As1 Co1 O4 [C2/m] by HSE06+D3 => calculated bandgap energy 4.23 eV
Y2MnSeS3 [R-3m] by PET-OMat-S (machine-learned potential) => polycrystalline transverse sound velocity 2.474 km/s, Debye temperature from elastic constants 281.9 K